First-principles data

zircon-type ZrSiO4, B incorporated on the Zr sublattice (BZr) by HSE06 → closest boron–oxygen distance, charge state -1 1.38 angstrom, displacement of B from the lattice site in charge state -1 1.44 angstrom
amorphous In-Zn oxide (In:Zn = 2:1), O atom (neighbours Zn at 2.10 Å (which has 4 O), In at 2.13 Å (5 O), In at 2.15 Å (6 O), In at 2.21 Å (6 O)), defect-free, quenched sample 2, 1 eV broadening, energy scale calibrated to ZnO's measured peak by LAK with a full core hole on r2SCAN geometries (remark: such values missed their lab check; a learned potential made the glass) → O K-edge absorption onset at a cross section of 0.25 Mb 531.46 eV, O K-edge absorption centroid position in the 528–548 eV window 538.31 eV, energy position of peak 1 of 4 in the O K-edge X-ray absorption near-edge structure 533.5 eV, photon energy of O K-edge absorption peak 2 of 4 538.2 eV, O K-edge absorption peak energy (3rd of 4 peaks) 540.5 eV, O K-edge XAS peak position (4th of 4 peaks) 545.9 eV
unpassivated GaP(110) surface, etch step (*F)(*PH)GaF2 → the surface without it + GaF3(g) (GaF3 leaving; once the site has reacted with 3 HF), cell area 1.25 nm² by RPBE//r2SCAN+rVV10 (remark: not checked against measurements; it's only for a move to another site; the saddle may be that of another motion) → ΔE‡ 0.66 eV, reverse barrier height referenced to the adsorbed products 0.62 eV, overall energy barrier, desorption included (largest energy rise from any state to any later state) 1.17 eV
the gas-phase abstraction Ta(CH3O)5 + OH → Ta(CH3O)4(HCHO) + H2O by collision theory for hard spheres 5 Å across (remark: not checked against measurements; no saddle was found, and the real rate may be far lower) → upper bound on log10 k_HPL at 100 °C (k in cm³/molecule/s) -9.3, upper bound on log10 k_HPL at 200 °C (k in cm³/molecule/s) -9.2, upper bound on log10 k_HPL at 300 °C (k in cm³/molecule/s) -9.2, upper bound on log10 k_HPL at 400 °C (k in cm³/molecule/s) -9.1
amorphous In-Ga oxide (In:Ga = 2:1), O atom (bonded to 2 In and 2 Ga; 3.91 Å from the defect) at an O vacancy (charge +2; the missing O was bonded to 4 In; nearest metals In at 2.3 Å, In at 2.3 Å, In at 2.5 Å, In at 2.7 Å and Ga at 3.8 Å) by r2SCAN (remark: not checked against measurements; a learned potential made the glass; without the cell's charged background, about 0.2 eV higher per unit of positive charge; with the core hole its sign may differ) → initial-state O 1s core-level binding energy shift relative to the O average in the defect-free film 0.12 eV, initial-state ΔBE(O 1s) vs. the same atom without the defect 0.18 eV
hexagonal ZnO (P63mc) with P substituting for 6.25% of the Zn atoms (2.6×10²¹ cm⁻³), neutral dopants in periodic images, cell of undoped host at r2SCAN, C_s, no SOC by TASK on r2SCAN geometries (remark: not checked against measurements; the Fermi level is uncertain) → Fermi level position with respect to the conduction band edge (E_F − E_c) 1.274 eV
ordered Hf0.5Zr0.5O2 in Pc, La-Y pair (LaHf–YZr), polar orthorhombic phase, Hf and Zr in alternate (001) planes, charge -1, spin 1/2, about C1 symmetry, nucleus: Hf with 7 O at 2.07 to 2.20 Å, 2.13 Å from the atom with the most spin by PBEsol on HSE06 geometries (remark: this charge is never the stable one; the defect's images may have set the spin's place; the isotropic part lacks core polarization) → ¹⁷⁷Hf Fermi contact hyperfine interaction -13.1 MHz, dipolar ¹⁷⁷Hf hyperfine coupling constant T (A∥ = a_iso + 2T) -0.34 MHz
β-Si3N4(0001) with 6.0 OH and 6.0 NH per nm², band of the O-H stretch of hydrogen-bonded OH bonded to Si (one mode per cell) at the reacting site after the step O-H* + SiMe3(NMe2) → O-SiMe3* + HNMe2, 1.5 nm² cell by r2SCAN+rVV10 (remark: the product may have lower forms) → average length of the stretching bonds 0.975 angstrom, Cartesian IFC between the bonded atoms in the bond direction 42.2 eV/Å², H···N hydrogen bond distance 1.94 angstrom
amorphous Ga-Zn mixed oxide with a molar Ga-to-Zn ratio of 1:1, Zn atom (bonded to 4 O; 3.90 Å from the defect) at an O vacancy (charge +2; the missing O was bonded to 2 Ga and 1 Zn; nearest metals Zn at 2.5 Å, Ga at 2.9 Å, Ga at 2.9 Å, Zn at 2.9 Å and Ga at 3.1 Å) by LAK on r2SCAN geometries (remark: such values missed their lab check; a learned potential made the glass; includes a lasting rearrangement of the glass) → ⁶⁷Zn quadrupole coupling constant (C_Q) 36.4 MHz
AlN(10-10) with NH2 and H coadsorbed one per site on all first-layer Al and N atoms respectively, band of the N-H stretch of weakly hydrogen-bonded NH bonded to three Al (one mode per cell) at the reacting site before the step N-H* + N-Hf(NH2)3* → (N)2Hf(NH2)2* + NH3 (earlier: HfCl4 binds at N-H and loses Cl as HCl, then NH3 replaces the grafted group's Cl with NH2, releasing HCl (three times)), simulation cell of 0.9 nm² by PBEsol (remark: not checked against measurements; another conformer than in r2SCAN+rVV10; rough, from few k-points) → absolute IR intensity A per cell (E ∥ surface, both directions summed) 10 km/mol
the gas-phase dissociative ionization e⁻ + MnCp(CO)(SMe2) → MnCp(CO) + Me2S⁺ + 2 e⁻ by PBE0-D3(BJ)//ωB97X-D3(BJ) (remark: not checked against measurements) → thermodynamic threshold (T = 0 K) 9.08 eV
CH3CH(CH3)OH* → CH3C(CH3)OH* + H* on Ru(0001) at a p-cymene precoverage of 0.6 nm⁻², 1.59 nm² cell, cymene: p-cymene by r2SCAN+rVV10//rev-vdW-DF2 (remark: the same calculation in rev-vdW-DF2 missed its lab check on clean surfaces' barriers) → activation energy from the adsorbed reactant 0.83 eV
C2H2 adsorbed on Si(111), with one H on each top Si atom, coverage 0.87 per nm², intact by HSE06-D3//r2SCAN+rVV10 (remark: not checked against measurements) → adsorption energy (negative if bound) -0.15 eV
a-InGaZnO (In:Ga:Zn = 1:3:6), O atom (bonded to 2 Ga and 1 Zn; 2.87 Å from the defect) at an O vacancy holding one H (charge +1; as H on metal; the missing O was bonded to 1 Ga and 3 Zn; nearest metals Zn at 1.7 Å, Zn at 2.1 Å, Ga at 2.7 Å, Zn at 2.7 Å and Ga at 3.5 Å) by HSE06 on r2SCAN geometries (remark: such values missed their lab check; a learned potential made the glass) → electric quadrupole coupling constant C_Q of the O-17 nucleus 5.34 MHz
amorphous InGaZnO4 with 6.9 OH/nm², band of the skeletal bend at Al bonded to C and three O (the lower in wavenumber of 2 such; 2 modes per cell) at the reacting site before the step O-AlMe(OiPr)* + H2O → O-Al(OH)(OiPr)* + CH4 (earlier: AlMe2(OiPr) monomer binds at O-H and loses Me as CH4), simulation cell of 1.2 nm² by r2SCAN+rVV10 (remark: such values missed their lab check in r2SCAN+rVV10; one small patch, and a learned potential made the glass) → ν̃_harm of the band's lowest-wavenumber component 430 cm⁻¹, harmonic wave number of the uppermost mode in the band 445 cm⁻¹
Ni-Al compound Ni2Al3 in P-3m1, Nb diffusing by the vacancy mechanism, substitutional on the Al site, paired with V_Al by r2SCAN (remark: a structure wasn't relaxed in its final electronic state) → Bader charge on Nb at the saddle point 1.07 e, transition-state niobium magnetic moment 0 μB, relaxation volume at the saddle point 3.3 Å³, shortest Nb-Ni interatomic distance at the saddle point 2.43 angstrom, shortest Nb-Al interatomic distance at the saddle point 2.82 angstrom